Compound  Space group  Functional  Result
LiCaMgSiN3  C2/m  DFT (PBEsol)  Hill shear modulus 64.13 GPa; VRH Young's modulus 160.2 GPa; νH 0.249; polycrystalline longitudinal sound velocity 8.120 km s⁻¹; transverse wave speed cT in a polycrystalline solid 4.694 km s⁻¹; ΘD (elastic) 686.8 K
Be2HgZn3S6  C2  PET-MAD-S 1.6+D3(BJ) (machine-learned potential)  Hill shear modulus 38.08 GPa; VRH Young's modulus 98.46 GPa; νH 0.293; polycrystalline longitudinal sound velocity 5.312 km s⁻¹; transverse wave speed cT in a polycrystalline solid 2.876 km s⁻¹; ΘD (elastic) 362.9 K
Sc4Ir3  R-3m  PET-OMat-S (machine-learned potential)  Hill shear modulus 45.30 GPa; VRH Young's modulus 121.5 GPa; elastic stiffness c11 189.4 GPa; elastic stiffness c12 95.50 GPa; elastic stiffness c13 102.9 GPa; elastic stiffness c33 166.5 GPa
CaY2Te3  P-3m1  SevenNet-0 (machine-learned potential)  Hill shear modulus 12.89 GPa; VRH Young's modulus 34.95 GPa; elastic stiffness c11 59.43 GPa; elastic stiffness c12 25.89 GPa; elastic stiffness c13 37.12 GPa; elastic stiffness c33 45.88 GPa